V2Mo2O11 [P-1] / r2SCAN+rVV10 / net moment 0.00 μB/atom
Mg3Be2Te5 [P2_1] / r2SCAN+rVV10 / net moment 0.00 μB/atom